Computed values

We ran DFT-HSE06 on the complex formed by a Sc-on-Hf substitution and an O monovacancy (Sc_Hf–V_O) in monoclinic HfO2 (charge +2, spin 1/2, on the O site with 3 Hf at a mean 2.08 Å, about C1 symmetry, nucleus: Hf with 7 O at 2.04 to 2.31 Å, 2.31 Å from the atom with the most spin) (remark: the isotropic part lacks core polarization) and found that its principal component of A(¹⁷⁷Hf) with the smallest absolute value is -14.5 MHz, its intermediate-magnitude principal value of the ¹⁷⁷Hf hyperfine tensor is -15.4 MHz and its principal component of A(¹⁷⁷Hf) with the largest absolute value is -16.3 MHz. We ran DFT-HSE06 on the complex formed by a C-on-O substitution and a F-on-O substitution (C_O–F_O) in HfZrO4 (space group #7) (polar orthorhombic phase, Hf and Zr in alternate (001) planes, charge -2, spin 1/2, on the O site with 1 Hf and 2 Zr at a mean 2.11 Å and the O site with 2 Hf and 2 Zr at a mean 2.19 Å, about C1 symmetry, nucleus: Hf with 7 O at 2.03 to 2.26 Å, 3.38 Å from the atom with the most spin) (remark: hardly checked against measurements for such a metal; the isotropic part lacks core polarization) and found that its principal component of A(¹⁷⁷Hf) with the smallest absolute value is 28.0 MHz, its intermediate-magnitude principal value of the ¹⁷⁷Hf hyperfine tensor is 30.3 MHz and its principal component of A(¹⁷⁷Hf) with the largest absolute value is 30.8 MHz. We ran DFT-HSE06 on the complex formed by a Hf-on-Al substitution and a Si-on-Al substitution (Hf_Al–Si_Al) in α-Al2O3 (space group #167) (charge -1, spin 1/2, about C3 symmetry, nucleus: Hf with 6 O at 1.99 to 2.22 Å, part of the defect, 2.66 Å from the atom with the most spin) (remark: this charge is never the stable one; the isotropic part lacks core polarization) and found that its principal component of A(¹⁷⁷Hf) with the smallest absolute value is 27.0 MHz, its intermediate-magnitude principal value of the ¹⁷⁷Hf hyperfine tensor is 27.0 MHz and its principal component of A(¹⁷⁷Hf) with the largest absolute value is 31.9 MHz. When a Zn-on-Hf substitution (Zn_Hf) in HfSiO4 (space group #141) (charge -1, spin 1/2, about Cs symmetry, nucleus: Hf with 8 O at 2.08 to 2.30 Å, 2.16 Å from the atom with the most spin) is calculated with DFT-HSE06 (remark: this charge is never the stable one; the isotropic part lacks core polarization), the principal component of A(¹⁷⁷Hf) with the smallest absolute value is -14.5 MHz, the intermediate-magnitude principal value of the ¹⁷⁷Hf hyperfine tensor is -14.8 MHz and the principal component of A(¹⁷⁷Hf) with the largest absolute value is -15.8 MHz.